We ran derived from the filling of voids (a learned potential's choice of filling) on SrTiF6 in Fm-3m (element: K) and found that its capacity on filling it with K is 93 mAh/g.